Simulation summary

When a C atom (in C9H22N3, which has no bond to the surface; bonded to H, N and 2 C; one of 2 alike) of reacted N,N'-diisopropyl-N'',N''-dimethylguanidine (turned into C9H22N3 (with H from the slab, with no bond to the surface)) on (101) surface of α-cristobalite SiO₂ with a single-silanol density of 4.9 nm⁻² (coverage 0.61 per nm²) is calculated with r²SCAN ΔSCF on r²SCAN+rVV10 geometries (remark: not checked against measurements; other products may be lower), the core-level C 1s binding-energy shift (relative to C bonded to H, N and 2 C in gaseous Hguan, 1.45, 1.52 and 1.53 Å from its heavy neighbours) is 1.32 eV, the initial-state part of the C 1s shift (relative to C bonded to H, N and 2 C in gaseous Hguan, 1.45, 1.52 and 1.53 Å from its heavy neighbours) is 1.79 eV and the final-state (screening) part of the C 1s shift (relative to C bonded to H, N and 2 C in gaseous Hguan, 1.45, 1.52 and 1.53 Å from its heavy neighbours) is -0.47 eV. When a C atom (in C9H24HfN3; bonded to 3 H and C; one of 3 alike) of the adsorbed product of the step Si-H* + Hf(NEtMe)4 → Si-Hf(NEtMe)3* + HNEtMe on Si(100)-(2×1) with the dangling bond of every dimer atom saturated by one H (coverage 0.85 per nm²) is calculated with PBEsol ΔSCF on r²SCAN+rVV10 geometries (remark: not checked against measurements; the product may have lower forms), the C 1s BE shift referenced to C attached to 3 H and one C in TEMAHf vapor is -0.02 eV. When a C atom (in C11H24N3Zr, which has no bond to the surface; bonded to H, 2 C and Zr; one of 5 alike) of reacted ZrCp(NMe2)3 (turned into C11H24N3Zr (with H from the slab, with no bond to the surface)) on Ru(0001) with one fcc-bound H atom per top-layer Ru atom (coverage 0.99 per nm²) is calculated with RPBE ΔSCF on r²SCAN+rVV10 geometries (remark: not checked against measurements; other products may be lower; the hole is probably overscreened in this small cell; a charge-transfer final state, so the main line may lie higher), the core-level C 1s binding-energy shift (relative to C bonded to H, 2 C and Zr in gaseous ZrCp(NMe2)3, after adding the adsorbate-free surface's work function) is 0.69 eV. When a C atom (bonded to 4 C) of intact adsorbed tBuCOOH on surface-hydroxylated m-HfO₂(1̄11) (2.3 OH_t and 2.3 OH_br per nm²) (coverage 0.76 per nm²) is calculated with r²SCAN ΔSCF on r²SCAN+rVV10 geometries (remark: not checked against measurements; at best metastable, as a reacted form is lower), the core-level C 1s binding-energy shift (relative to C bonded to 4 C in gaseous tBuCOOH) is -0.58 eV, the initial-state part of the C 1s shift (relative to C bonded to 4 C in gaseous tBuCOOH) is 0.41 eV and the final-state (screening) part of the C 1s shift (relative to C bonded to 4 C in gaseous tBuCOOH) is -0.99 eV. When a C atom (in C9H24HfN3; bonded to 3 H and C; one of 3 alike) of the adsorbed product of the step O-H* + Hf(NEtMe)4 → O-Hf(NEtMe)3* + HNEtMe on hydroxylated α-Al2O3(0001), with 15.3 bridging OH per nm² (coverage 0.73 per nm²) is calculated with r²SCAN ΔSCF on r²SCAN+rVV10 geometries (remark: not checked against measurements; the product may have lower forms), the C 1s BE shift referenced to C attached to 3 H and one C in TEMAHf vapor is -1.43 eV, the initial-state part of the C 1s shift (relative to C bonded to 3 H and C in gaseous Hf(NEtMe)4) is -0.64 eV and the final-state (screening) part of the C 1s shift (relative to C bonded to 3 H and C in gaseous Hf(NEtMe)4) is -0.79 eV.